1. GaAlAs2 (P-4m2) with a substitutional S concentration of 6.8×10²⁰/cm³ (3.12% of As lattice sites), chemically ordered alloy, periodic neutral impurities, r2SCAN lattice of the undoped host, spin-orbit coupling neglected: r²SCAN (remark: not checked against measurements; the sampled k-points may miss some valleys) Fermi level referenced to the CBM in the charged, jellium-compensated undoped cell with as many conduction electrons 0.434 eV
2. Te-substituted AlAs (F-43m, 3.12% Te occupancy on the As site, 6.8×10²⁰ cm⁻³), periodic dopants in the neutral charge state, lattice vectors of the r2SCAN-relaxed undoped host, spin-orbit effects omitted: TASK on r2SCAN geometries (remark: not checked against measurements) E_F − E_C 0.330 eV